Task: estimate the PBE+D3(BJ) result for AlB3As4 [P-6m2].
Answer: orientationally averaged effective hole mass (harmonic average) 0.464 m₀